Compound & Symmetry & System & Method & Remark & Mean atomic volume [Å³ per atom] \\
\hline
tetragonal Ti2CaKO6 & P4/mmm, no. 123 & - & GAM & - & 12.2 \\
cubic SnIr7 & Fm-3m, no. 225 & +0.8% uniaxial strain along [110] & PET-MAD-S 1.6 (machine-learned potential) & - & 14.8 \\
rhombohedral InNa3Cl6 & R3, no. 146 & at 3 GPa & DFT (r2SCAN) & - & 22.7 \\
BaRu2Ge2 & Fddd & at 3 GPa & DFT (PBEsol) & - & 20.4 \\
hexagonal ZnMn3Ge2 & P6/mmm, no. 191 & - & DFT (r2SCAN) & doubtful & 16.1 \\
trigonal AlBNAs & P3m1, no. 156 & - & DFT (PBEsol) & - & 12.5 \\
Ta7Fe & Im-3m & - & DFT (PBEsol) & - & 16.7 \\
Si7Ge2Sn5 & R3m & - & GFN1-xTB (tight binding) & - & 25.9 \\